{"compound": "reaction Ni(iPr-amd)2(g) + Al(CH3CH(CH2)CH3)3(g) → NiAl(s) + 2 CH3CH(CH3)NC(CH3)NC(CH3)CH3(g) + 3 CH3C(CH2)CH3(g) + 5/2 H2(g)", "system": "iPr-amd: N,N'-diisopropylacetamidinate", "method": "RPBE//rev-vdW-DF2", "remark": "this method missed its lab check, putting depositions too far uphill", "electronic reaction energy [eV]": 0.19, "reaction free energy with each gas at 1 bar (200 °C) [eV]": -4.70, "reaction free energy with each gas at 1 bar (300 °C) [eV]": -5.56, "reaction free energy with each gas at 1 bar (400 °C) [eV]": -6.42}
{"compound": "gallium vacancy near the heterointerface of pseudomorphic In0.5Ga0.5As grown on InP(001)", "system": "5.2 Å into the In0.5Ga0.5As from interface 1, at a site bonded to 4 As, Fermi level at the VBM of In0.5Ga0.5As, against α-Ga", "method": "HSE06", "remark": "one site in one model; a broken-symmetry spin state; a hybrid's energy for a metal is a doubtful reference; not checked against measurements", "formation energy (charge -1) [eV]": 4.13}
{"compound": "the reaction SiFI3* → SiFI2* + I* on Ni/Si-terminated NiSi(010) (axes b < a < c)", "method": "harmonic transition-state theory on r²SCAN+rVV10//rev-vdW-DF2", "remark": "the same calculation in rev-vdW-DF2 missed its lab check on barriers; it probably has a faster way to split; no saddle, as the path falls straight to the products; a reactant or product has no intact minimum", "log10 of the backward rate constant in s⁻¹ (300 °C, per site at unit coverages)": 0.9}
{"compound": "transition state for the protolysis reaction PtF6 + (CH3)3CNH2 → Pt((CH3)3CNH)F5 + HF in the gas phase", "system": "triplet channel", "method": "ωB97X-D3(BJ)", "H-F distance (forming bond) [Å]": 0.97, "H-F Mayer bond order (forming bond)": 0.84}
{"compound": "baddeleyite-type HfO2", "system": "tungsten–hydrogen defect pair (W_Hf–H_i), charge +1, spin 1, about C1 symmetry, nucleus: Hf with 7 O at 2.04 to 2.25 Å, 3.36 Å from the atom with the most spin, the higher in isotropic coupling's size of 2 such", "method": "PBEsol on HSE06 geometries", "remark": "hardly checked against measurements for such a metal; the isotropic part lacks core polarization", "isotropic ¹⁷⁷Hf hyperfine coupling a [MHz]": 11.9, "axial ¹⁷⁷Hf hyperfine coupling b (A∥ = a + 2b) [MHz]": 0.39}
{"compound": "amorphous GaZnO_x (Ga/Zn = 5/1)", "system": "O atom (bonded to 2 Ga and 1 Zn; 3.18 Å from the defect) at an O vacancy (charge 0; the missing O was bonded to 2 Ga and 1 Zn; nearest metals Zn at 1.6 Å, Ga at 1.7 Å, Ga at 1.7 Å, Ga at 3.2 Å and Ga at 3.7 Å)", "method": "r2SCAN", "remark": "not checked against measurements; a learned potential made the glass; with the core hole its sign may differ", "initial-state O 1s binding-energy shift (relative to its element's mean in the defect-free film) [eV]": 0.01, "initial-state O 1s binding-energy shift (relative to the same atom without the defect) [eV]": -0.03}
{"compound": "hydrogen interstitial (H_i) in the vicinity of the SiO2–4H-SiC(1-100) interface", "system": "5.6 Å deep in the amorphous SiO2 measured from interface #2, number of O bonds 1 for charge +1 e and 1 for charge -1 e", "method": "HSE06", "remark": "one site in one model", "net spin moment (charge state +1) [μB]": 0.00, "length of the H atom's shortest bond, to O (charge state +1) [Å]": 0.973, "intrinsic atomic orbital (IAO) charge of the H atom (charge state +1) [e]": 0.44}
{"compound": "Bi at the Cu(111)/N-terminated wurtzite AlN(000-1) coincidence interface", "system": "area per solute 0.72 nm², supercell with 13:9 surface cells, rotation angle 13.9°, in-plane strains in AlN of -2.2% and -2.2%", "method": "RPBE", "remark": "the same calculation in r2SCAN missed its lab check; an idealized interface, with no sites tried inside the AlN; the cell's two interfaces act on each other across the thin layer; may depend strongly on the coverage; the fracture surfaces are metastable; the conductor would break within itself first", "Rice-Wang change in the work of separation per solute atom (negative if embrittling) (solute on the Cu fracture surface) [eV]": -1.50}
{"compound": "α-cristobalite SiO2(101) with 4.9 single silanols per nm²", "system": "Si atom (in H5N2Si; bonded to 2 H and N, and to O of the surface) of the adsorbed product of the step O-SiH3* + N2H4 → O-SiH2(NHNH2)* + H2 (earlier: SiH3(NiPr2) binds at O-H and loses NiPr2 as HNiPr2), coverage 0.61 per nm²", "method": "HSE06 ΔSCF on r²SCAN+rVV10 geometries", "remark": "not checked against measurements; the product may have lower forms", "core-level Si 2p3/2 binding-energy shift (relative to Si bonded to 3 H and N in gaseous SiH3(NiPr2)) [eV]": 1.02}
{"compound": "Ce-doped antipolar orthorhombic Pbca HfO2 with 12.5% of the cation sites occupied by Ce", "system": "lattice-matched to the polar phase's (001) plane under 0% biaxial strain, own minimum-energy orientation, cation disorder from a single Hf28Ce4O64 SQS", "method": "HSE06 on r²SCAN+rVV10 geometries", "remark": "not checked against measurements", "computed band gap (counting any defect levels) [eV]": 3.96}
{"compound": "single W adatom on the Ta(110) surface whose outermost layer is one-quarter Pt", "method": "r²SCAN+rVV10", "remark": "not checked against measurements; the added element's arrangement is assumed", "hopping diffusion barrier in the easiest direction [eV]": 1.768, "barrier for exchange with a surface atom [eV]": 1.215}
{"compound": "hydrogen ingress at the (100) face of copper", "system": "15.4 at./nm² of adsorbed H (9 per simulation cell), weakest-bound atom migrating from the shallower (≤ 2.15 Å) to the deeper (2.15–4.3 Å) subsurface region, most stable site in each, others as surface spectators", "method": "RPBE on rescaled rev-vdW-DF2 geometries", "remark": "not checked against measurements; a host atom moved far off its site; metastable, as a structure with another adatom moved lies lower; the saddle leads to a state with another adatom moved", "overall barrier (without zero-point energy) [eV]": 0.68}
{"compound": "otherwise uncovered (10-10) surface of InN", "system": "reaction CH3* + H* → CH4(g) (recombinative desorption) at two bonded surface atoms (In-CH3 and N-H), surface supercell of 1.61 nm²", "method": "RPBE//r²SCAN+rVV10", "remark": "not checked against measurements", "reaction energy (to the separated products) [eV]": 1.11, "reaction energy (to the adsorbed products, before desorption) [eV]": 1.21, "desorption energy of the gaseous product [eV]": -0.10}
{"compound": "Al3Os2", "space_group": "I4/mmm", "system": "freestanding [100]-oriented nanowire, 0.63 nm in diameter,, Al4Os3 per period, 7 atoms in total", "method": "r2SCAN", "remark": "magnetic here, unlike the bulk, perhaps spuriously; functionals differ widely on its moments; another spin state competes", "density of states at the Fermi level [states/(eV atom)]": 0.480}
{"compound": "NTi2", "space_group": "P4_2/mnm", "system": "V_Ti–S complex, S coordination: 5 Ti + 4 N", "method": "r2SCAN", "remark": "not checked against measurements; the lowest interstitial has a host atom off its site, which may take a high barrier to reach; in the undisturbed crystal it would dissolve less, bind to vacancies more strongly and perhaps move faster", "binding energy of interstitial S to the vacancy (positive if they attract, without zero-point energy) [eV]": 1.37, "binding energy of interstitial S to the vacancy (positive if they attract, with zero-point energy) [eV]": 1.39}
{"compound": "c-BN", "system": "carbon–silicon defect pair (C_B–Si_B), charge +1, spin 1/2, about Cs symmetry, nucleus: Si with 4 N at 1.63 to 1.69 Å, part of the defect, 2.84 Å from the atom with the most spin", "method": "r²SCAN on HSE06 geometries", "remark": "this charge is never the stable one", "net spin on the atom (in its Voronoi cell) [electrons]": 0.005}
{"compound": "reaction SiCl* → Cl* + Si* on Si-terminated tetragonal WSi2(112) precovered with 14.5 Si per nm²", "system": "A = 1.24 nm²", "method": "harmonic transition-state theory on r²SCAN+rVV10//rev-vdW-DF2", "remark": "the same calculation in rev-vdW-DF2 missed its lab check on clean surfaces' barriers; the surface itself rearranges; the search may have missed a lower arrangement of the layer", "log10 of the backward rate constant in s⁻¹ (300 °C, per site at unit coverages)": 1.5}
{"compound": "H-terminated Si(100)-(2×1) (one H per dimer atom)", "system": "band of the antisymmetric C-H stretch of CH3 bonded to C (4 modes per cell) at the reacting site after the step Si-H* + Hf(MeCp)2Me(OMe) → Si-Hf(MeCp)2(OMe)* + CH4, simulation cell of 1.2 nm²", "method": "PBEsol", "remark": "the product may have lower forms", "harmonic wavenumber (intensity-weighted mean) [cm-1]": 3022}
{"compound": "amorphous 2:1:1 indium-gallium-zinc oxide", "system": "In atom (neighbours O at 2.14, 2.15, 2.26 and 2.32 Å; H at 1.73 Å; nearest metal Zn at 3.08 Å; 1.73 Å from the defect) at an O vacancy with one H 2.9 Å away (charge -1; as H on metal; the missing O was bonded to 2 In, 1 Ga and 1 Zn; the metals nearest to the vacant site are Ga at 1.6 Å, In at 1.9 Å, Zn at 2.3 Å, In at 2.3 Å and Zn at 3.0 Å)", "method": "LAK on r²SCAN geometries", "remark": "such values missed their lab check, which had only other elements; a learned potential made the glass; it may ionize in a larger cell; metals trap two of the electrons, and in HSE06 such forms are almost never as stable as charge +1", "quadrupole coupling C_Q of ¹¹⁵In [MHz]": -415, "field-gradient asymmetry η": 0.19}
{"compound": "gaseous Ru(CO)(PMe3)", "system": "name: carbonyl(trimethylphosphine)ruthenium", "method": "G0W0@ωB97X-D3(BJ)//ωB97X-D3(BJ)", "remark": "not checked against measurements; a ground state's spin is unsure", "binding energy of occupied level 7 (counted from the highest, with levels of like energy grouped) [eV]": 13.7, "binding energy of occupied level 8 (counted from the highest, with levels of like energy grouped) [eV]": 13.7, "binding energy of occupied level 9 (counted from the highest, with levels of like energy grouped) [eV]": 13.7, "binding energy of occupied level 10 (counted from the highest, with levels of like energy grouped) [eV]": 13.9, "binding energy of occupied level 11 (counted from the highest, with levels of like energy grouped) [eV]": 14.4, "binding energy of occupied level 12 (counted from the highest, with levels of like energy grouped) [eV]": 15.0}
{"compound": "(0001)-oriented beta-Si3N4 with surface concentrations of 6.0 NH2/nm2 and 6.0 NH/nm2", "system": "reaction N-H* + [Cu(iPr-amd)]2 → N-Cu2(iPr-amd)* + HiPr-amd (first ligand exchange; iPr-amd = N,N'-diisopropylacetamidinato), simulation cell of area 1.50 nm²", "method": "rev-vdW-DF2//r²SCAN+rVV10", "remark": "r2SCAN+rVV10 missed its lab check on barriers", "overall barrier (largest rise from any state to a later one, desorption included) [eV]": 1.65}
{"compound": "amorphous Ga-Zn oxide (Ga:Zn = 2:1)", "system": "O atom (bonded to 3 Ga; 2.79 Å from the defect) (the lower in coupling of 2 such) at an O vacancy with two H 3.4 and 5.8 Å away (charge +2; as one H on metal and a hydroxyl; the missing O was bonded to 2 Ga and 1 Zn; the metals nearest to the vacant site are Ga at 1.7 Å, Ga at 2.0 Å, Zn at 2.2 Å, Ga at 3.3 Å and Zn at 3.4 Å)", "method": "r2SCAN", "remark": "such values missed their lab check; a learned potential made the glass; includes a lasting rearrangement of the glass", "quadrupole coupling C_Q of ¹⁷O [MHz]": 5.51, "field-gradient asymmetry η": 0.78}
{"compound": "interstitial oxygen in amorphous indium gallium oxide (In:Ga = 2:1)", "system": "site whose relaxed q = 0 state is a peroxy group, bonds in Å: first O to Ga 1.92 and In 2.18, second O to In 2.15 and 2.26", "method": "HISS", "remark": "a learned potential made the glass; not checked against measurements, and a related check on crystals missed; one site in one model", "transition level below conduction band (0/-2) [eV]": 1.23, "transition level above valence band (0/-2) [eV]": 2.14}
{"compound": "single-layer WS2 nanosheet", "system": "one impact of a neutral 25 eV H atom, 0 K slab, normal-incidence trajectory whose line lies 0.49 Å from S at the top and 1.42 Å from W 1.6 Å under the top", "method": "r²SCAN molecular dynamics", "remark": "the pseudopotentials make the closest collision's repulsion too low; one trajectory, not a mean", "greatest depth of the H (below the host's highest atom, negative above it) [Å]": 0.45, "closest approach of the projectile to any S atom [Å]": 0.68, "closest approach of the projectile to any W atom [Å]": 1.19, "greatest recoil energy of any of the slab's S atoms [eV]": 4.22, "greatest recoil energy of any of the slab's W atoms [eV]": 1.02}
{"compound": "otherwise clean Ge(001)-2×1", "system": "reaction GaCH3* → Ga* + CH3* (decomposition of an adsorbed fragment; the group's CH3 moves to a surface Ge atom that is two bonds from its site) bridging the two atoms of one dimer (Ge and Ge), 2.56 nm² cell", "method": "r²SCAN+rVV10", "remark": "not checked against measurements; the initial surface has a lower form; the surface rearranged as it relaxed", "reaction energy [eV]": -0.88}
{"compound": "fluorinated wurtzite ZnO(10-10), with 11.9 F per nm²", "system": "ligand transfer F* + CH3COCl → Cl* + CH3COF, which hands Cl to a top Zn atom (originally bonded to 4 F and 1 O), 1.34 nm² cell", "method": "HSE06-D3(BJ)//r²SCAN+rVV10", "remark": "r2SCAN+rVV10 missed its lab check on barriers; a higher saddle may lie on the way; the barrier may be largely the molecule's release from another site; the surface is metastable, as it has a lower form", "transition-state energy (relative to the separated reactants) [eV]": -0.21, "reverse barrier (from the adsorbed products) [eV]": 0.86}
{"compound": "A-La2O3", "system": "antimony substituting for lanthanum (Sb_La), μ_tot(q = 0) = 0 μB, μ_tot(q = -1) = 1 μB", "method": "HISS", "remark": "one charge is never the lowest (negative U); from an extrapolated curve; such barriers missed their lab check, and real ones can be far lower", "classical capture barrier from the configuration-coordinate curves (electron capture at charge 0) [eV]": 0.30, "Marcus capture barrier (electron capture at charge 0) [eV]": 0.24}
{"compound": "Sc in place of one Al atom in the top plane of the Al-terminated γ-TiAl(110) surface", "system": "indices of the four-atom cell", "method": "RPBE on rescaled rev-vdW-DF2 geometries", "remark": "the same calculation in rev-vdW-DF2 missed its lab check on pure metals", "substitution energy (Sc taken from solid Sc, Al returned to solid Al) [eV]": 0.20, "segregation energy (from the like site 5.5 Å deep, negative if this site is favored) [eV]": -1.37}
{"compound": "amorphous 3:2:1 indium-gallium-zinc oxide", "system": "O atom (bonded to 2 In and 1 Ga at 1.92 to 2.14 Å), defect-free, melt-quenched sample 4", "method": "LAK on r²SCAN geometries", "remark": "such values missed their lab check; a learned potential made the glass", "quadrupole coupling C_Q of ¹⁷O [MHz]": 3.99}
{"compound": "uncovered (0001) face of ruthenium", "system": "band of the Al-O stretch of O bonded to Al, C and Ru (one mode per cell) at the reacting site after the step AlMe2(OiPr) → AlMe(OiPr)* + Me*, simulation cell of 1.0 nm²", "method": "PBEsol", "remark": "the product may have lower forms", "mean length of the stretching bonds [Å]": 1.822}
{"compound": "InGaZnO4 glass", "system": "reaction In-O + NH3 → In-NH2 + H-O of one molecule with one In-O bond, at one 2.27 Å bond picked for a low product, with the attacked In bonded to 5 O, and the leaving O to 1 Ga, 2 Zn and 1 In at angles of 90°, 95° and 118° to the bond", "method": "PBE0-D3(BJ) on r²SCAN+rVV10 geometries", "remark": "barely checked against measurements; a learned potential made the glass; other bonds change too; probably about 0.2 eV too low, to judge by coupled cluster on molecules; the search is unsure in glasses with a metal; the attacked bond doesn't fully break; includes a lasting rearrangement of the glass", "transition-state energy (relative to the free gas and the empty glass) [eV]": 1.61}
{"compound": "shorted capacitor of wurtzite Al0.67Sc0.33N (0001) on Mo(110) and under Al(111)", "system": "8 cation planes thick, ordered alloy with zigzag chains of the rarer cation, bcc Mo and fcc Al strained to fit the film, abrupt single-domain model, at the top electrode", "method": "r²SCAN+rVV10", "remark": "this method missed its lab check; an electrode reconstructed; includes any change in the interface's bonding", "change in the electron barrier on polarization switching (pointing away from the electrode minus toward it) [eV]": -0.09, "effective screening length [Å]": -0.004}